First-principles data

F on Si(111) at −1.2% strain
functional: VASP (PBE)
grafting energy E<sub>graft</sub>: -0.837 eV per site